Q: What does RPBE on r2SCAN+rVV10 geometries give for one Na atom on free-standing graphene with a divacancy whose 4 rim atoms are replaced by O (remark: the same calculation in r2SCAN+rVV10 missed its lab check)?
A: The binding energy (at its deepest site, against the free atom, positive if bound) is 1.11 eV, the energy relative to the free atom (at the transition state for passing through) is -0.01 eV, the energy relative to an adatom on the pristine sheet (at its deepest site) is -0.67 eV and the energy relative to an adatom on the pristine sheet (at the transition state for passing through) is 0.43 eV.